DFT results

Tl3AsSe4 (space group Pnma, No. 62)
functional: DD-RSH-CAM with spin-orbit coupling
calculated band gap: 1.35 eV

AuSi (space group Pnma, No. 62)
functional: r2SCAN+rVV10
shear modulus: 15 GPa
Young's modulus: 42 GPa

Mg2Nb2O7 (space group C2/m)
functional: HSE06
calculated least direct gap: 5.13 eV
calculated band gap with spin-orbit coupling: 4.98 eV

La3AuO (space group Pnma), (210) surface
functional: r2SCAN
work function: 2.73 eV